1. Sn6Ge5Si in P3m1: mBEEF (remark: doubtful: it includes the strain energy of another functional's geometry) formation energy 0.14 eV atom⁻¹
2. orthorhombic GePd2SiV2 in Pmc2_1, orthorhombic: DFT (PBEsol) formation energy -0.46 eV atom⁻¹
3. tetragonal CCaRu in P4/nmm, tetragonal: r2SCAN+SOC formation energy 0.01 eV atom⁻¹
4. rhombohedral Hg3SeSnTe3 in R3m, rhombohedral: MACE-MPA-0 (machine-learned potential) formation energy -0.14 eV atom⁻¹
5. TaVSi in P4/nmm: RPA@r2SCAN formation energy -0.55 eV atom⁻¹
6. Sr3Pb5O8 in Cm: hybrid DFT (HSE06) formation energy -1.67 eV atom⁻¹
7. monoclinic Co6Ru in C2/m, monoclinic: DFT (r2SCAN) formation energy 0.06 eV atom⁻¹
8. trigonal ordered RuSi0.5Ge0.5 in P-3m1, trigonal: DFT (r2SCAN) formation energy -0.42 eV atom⁻¹
9. monoclinic CFe2LaSi2Y in Cm, monoclinic: DFT (r2SCAN) formation energy -0.54 eV atom⁻¹
10. RuTi3Ni4Ge4 in P3m1: DFT (PBEsol) formation energy -0.36 eV atom⁻¹
11. monoclinic AgRhRu6 in P2/m, monoclinic: AM05 (remark: doubtful: it includes the strain energy of another functional's geometry) formation energy 0.23 eV atom⁻¹
12. orthorhombic BiInSn in Pnma, orthorhombic: DFT (r2SCAN) formation energy 0.14 eV atom⁻¹
13. orthorhombic AsPS4Sc8 in Amm2, orthorhombic: DFT (r2SCAN) formation energy -1.69 eV atom⁻¹
14. tetragonal CuNi6Rh in P4/mmm, tetragonal: DFT (r2SCAN) (remark: doubtful: it includes the strain energy of another functional's geometry) formation energy 0.02 eV atom⁻¹
15. rhombohedral Co3CuTaTi in R3m, rhombohedral: RPA@PBEsol (remark: doubtful: it includes the strain energy of another functional's geometry) formation energy -0.12 eV atom⁻¹
16. Te4As3PS2 in Cm: r2SCAN+D3(BJ) (remark: doubtful: it includes the strain energy of another functional's geometry) formation energy 0.02 eV atom⁻¹